Within OFR2, HgCr2S4 (space group Fd-3m, #227) is found to have a total magnetic moment per atom of 0.86 Bohr magnetons per atom. Experimentally, HgCr2S4 (Fd-3m) has a saturation moment per atom of 0.78 μB (spinel, in a saturating field, metamagnetic, spiral order in zero field).